Simulation summary

When Si on In's site next to a vacancy of P in zinc-blende InP [F-43m] (charge 0) is calculated with r2SCAN (remark: such values missed their lab check, which had only other elements; one k-point can split like atoms by about 0.3 eV), the initial-state In 3d binding-energy shift from the perfect crystal (mean over 2 atoms 2.8 Å from the defect's centre) is 0.32 eV, the initial-state P 2p binding-energy shift from the perfect crystal (one atom 3.0 Å from the defect's centre) is 0.18 eV, the initial-state P 2p binding-energy shift from the perfect crystal (mean over 2 atoms 3.1 Å from the defect's centre) is 0.20 eV, the initial-state In 3d binding-energy shift from the perfect crystal (one atom 3.4 Å from the defect's centre) is 0.70 eV, the initial-state P 2p binding-energy shift from the perfect crystal (mean over 2 atoms 4.1 Å from the defect's centre) is 0.10 eV and the initial-state In 3d binding-energy shift from the perfect crystal (mean over 2 atoms 4.2 Å from the defect's centre) is 0.08 eV.
When Hf on In's site next to Zn on In's site in bixbyite In2O3 [Ia-3] (charge 0, on the In site with 6 O at 2.13 to 2.23 Å and the In site with 6 O at 2.18 Å) is calculated with r2SCAN (remark: such values missed their lab check, which had only other elements), the initial-state In 3d binding-energy shift from the perfect crystal (one atom 2.9 Å from the defect's centre) is -0.02 eV, the initial-state In 3d binding-energy shift from the perfect crystal (mean over 2 atoms 4.3 Å from the defect's centre) is -0.14 eV and the initial-state In 3d binding-energy shift from the perfect crystal (one atom 4.9 Å from the defect's centre) is -0.17 eV.